Calculated properties

a dielectric-dependent hybrid+SOC run on β-Al0.5In0.25Ga1.25O3/β-Al1.5In0.25Ga0.25O3 interface, pseudomorphic on β-AlGaO3(010) finished: conduction band discontinuity ΔEc (positive if higher in β-Al1.5In0.25Ga0.25O3) = 0.805 eV, calculated Eg(β-Al0.5In0.25Ga1.25O3) = 5.25 eV, calculated Eg(β-Al1.5In0.25Ga0.25O3) = 6.40 eV
a dielectric-dependent hybrid+SOC run on β-(Al0.125Ga0.875)2O3/β-AlIn0.25Ga0.75O3 interface, pseudomorphic on β-AlIn0.25Ga0.75O3(001) finished: conduction band discontinuity ΔEc (positive if higher in β-AlIn0.25Ga0.75O3) = 0.313 eV, calculated Eg(β-(Al0.125Ga0.875)2O3) = 5.30 eV, calculated Eg(β-AlIn0.25Ga0.75O3) = 5.75 eV
HSE06+SOC run on GaSb/InAlAs (In content 6.25%) interface, pseudomorphic on In0.555Ga0.445As(110) finished: conduction band discontinuity ΔEc (positive if higher in In0.0625Al0.9375As) = 0.0786 eV, valence band discontinuity ΔEv (positive if higher in GaSb) = 1.30 eV, calculated Eg(GaSb) = 0.404 eV, calculated Eg(In0.0625Al0.9375As) = 1.78 eV
a dielectric-dependent hybrid+SOC run on NaSbO3/LaAl0.5Sc0.5O3 interface, pseudomorphic on LaAl0.5Sc0.5O3(001) (remark: this method failed a lab check: barrier for electrons) finished: conduction band discontinuity ΔEc (positive if higher in LaAl0.5Sc0.5O3) = 3.90 eV